Calculated properties

Cu4SeTe3 [P-6m2] was studied in GGA-PBEsol (remark: doubtful), where its average distance from the Cu site to its 8 nearest neighbors equals 2.677 Å.
monoclinic CoCu [C2/m, no. 12] was studied in GGA-PBE, where its average distance from the Cu site to its 8 nearest neighbors equals 2.535 Å.